DFT results

* (001) NTaZr surface (No. 129): PBEsol surface energy per unit area 1.9 J/m2
* C6H6O8N4 (P-1): HSE06 calculated band gap 4.5 eV